According to r²SCAN, CrTeSe in P21/m, no. 11 has a Curie temperature (Tc) of 306 K, a molecular-field ordering temperature of 485 K, a Weiss temperature of 485 K, a magnon stiffness constant D of 165 meV Å² and an exchange stiffness constant A_ex of 2.4 pJ/m.